DFT results

Within HSE06+D3(BJ), an atomically thin sheet of ScAsSe₂Te (using the ScSbSe₂Te cell parameters) (remark: doubtful) is found to have a conduction band minimum below the vacuum level of 4.52 eV.

An atomically thin sheet of Sb₄Se₃Te₃ (under an in-plane biaxial strain of -3%) was studied in rSCAN, where its conduction band minimum below the vacuum level equals 4.48 eV.

An atomically thin sheet of AgCrP₂Se₆ (+3.6% in-plane uniaxial strain perpendicular to the shortest lattice vector) was studied in WC, where its conduction band minimum below the vacuum level equals 4.57 eV.

An atomically thin sheet of WMoSe₄ (under an in-plane biaxial strain of +3%) was studied in PBE, where its conduction band minimum below the vacuum level equals 4.00 eV.

Within PBE, an atomically thin sheet of W₂Se₃S is found to have a conduction band minimum below the vacuum level of 3.62 eV.

Within PW91, an atomically thin sheet of Mo₂Te₃S (remark: doubtful) is found to have a conduction band minimum below the vacuum level of 3.73 eV.

A sheet of GaSe (+0.75% biaxial strain in its plane) was studied in vdW-DF2, where its conduction band minimum below the vacuum level equals 4.96 eV.

An atomically thin sheet of InSe (uniaxial strain of +4% parallel to the shortest primitive vector) was studied in HSE06, where its conduction band minimum below the vacuum level equals 3.61 eV.

Within PBEsol, an atomically thin sheet of Ga₄Te₂SeS (remark: doubtful) is found to have a conduction band minimum below the vacuum level of 3.93 eV.

A sheet of HgZnBr4 was studied in PBEsol, where its conduction band minimum below the vacuum level equals 4.67 eV.

Within r2SCAN+rVV10, an atomically thin sheet of SnBi₂Se₄ (remark: doubtful) is found to have a conduction band minimum below the vacuum level of 4.91 eV.

Within PBE, an atomically thin sheet of LiCuBr₂ (-1% in-plane uniaxial strain perpendicular to the shortest lattice vector) (remark: doubtful: the reference from which the result counts may be unsound) is found to have a conduction band minimum below the vacuum level of 3.16 eV.

An atomically thin sheet of InGaS₂ (using the InGaSe₂ cell parameters) was studied in LDA (remark: doubtful), where its conduction band minimum below the vacuum level equals 5.14 eV.

An atomically thin sheet of Sb₄S₃Se₃ was studied in HSE06, where its conduction band minimum below the vacuum level equals 4.98 eV.

Within revPBE+D3, an atomically thin sheet of CdBi₂Se₄ is found to have a conduction band minimum below the vacuum level of 4.91 eV.

Within rev-vdW-DF2, an atomically thin sheet of Bi₂PCl₂I is found to have a conduction band minimum below the vacuum level of 3.93 eV.

An atomically thin sheet of PbZrBr₆ was studied in HSE06@PBE, where its conduction band minimum below the vacuum level equals 3.53 eV.

Within PBE, an atomically thin sheet of PbBi₂Te₄ is found to have a conduction band minimum below the vacuum level of 4.30 eV.

An atomically thin sheet of HfPt₂SSe₅ (uniaxially strained by +2% along a shortest lattice vector, transverse dimensions unchanged) was studied in PBE (remark: doubtful), where its conduction band minimum below the vacuum level equals 4.76 eV.

Within r²SCAN, an atomically thin sheet of InS is found to have a conduction band minimum below the vacuum level of 4.37 eV.

Within PBEsol, an atomically thin sheet of GeInSbSe₄ is found to have a conduction band minimum below the vacuum level of 4.98 eV.

Within HSE03, an atomically thin sheet of Sb₆STe₈ (under an in-plane biaxial strain of +0.8%) is found to have a conduction band minimum below the vacuum level of 4.37 eV.

Within r2SCAN+SOC, an atomically thin sheet of GaS (under an in-plane biaxial strain of +1.2%) is found to have a conduction band minimum below the vacuum level of 3.75 eV.

A sheet of Mg2PbBr6 was studied in PBEsol, where its conduction band minimum below the vacuum level equals 3.46 eV.

Within SCAN, a sheet of WTe2 is found to have a conduction band minimum below the vacuum level of 3.60 eV.

Within HSE03, an atomically thin sheet of BiTeI (remark: doubtful) is found to have a conduction band minimum below the vacuum level of 4.26 eV.

An atomically thin sheet of SnSSe (under an in-plane biaxial strain of +3%) was studied in HSE06@PBE (remark: doubtful), where its conduction band minimum below the vacuum level equals 5.06 eV.

A sheet of ScTeCl was studied in HSEsol, where its conduction band minimum below the vacuum level equals 4.67 eV.

Within PBEsol, an atomically thin sheet of Ga₂Te₂ClI (under an in-plane biaxial strain of +1.5%) (remark: doubtful) is found to have a conduction band minimum below the vacuum level of 4.48 eV.

Within HSE06@PBE, an atomically thin sheet of Hf₂ZrS₄Se₂ (uniaxial strain of +0.8% parallel to the shortest primitive vector) is found to have a conduction band minimum below the vacuum level of 4.65 eV.

A sheet of Hf3Se5S (+2.4% biaxial strain in its plane) was studied in HSE06@PBE, where its conduction band minimum below the vacuum level equals 4.48 eV.

Within r²SCAN, a sheet of Cr2I2ClBr3 (+0.5% biaxial strain in its plane) (remark: doubtful) is found to have a conduction band minimum below the vacuum level of 5.05 eV.